First-principles data

[GGA-PBEsol] Mg substituting for Cu at the Σ5 (310)[001] symmetric tilt grain boundary in θ-CuAl2, 1.1 solute atoms per nm² (remark: not checked against measurements; may include another fault beside the boundary): segregation energy from the same sort of site in bulk CuAl2 (negative if bound) (most stable site) = -0.16 eV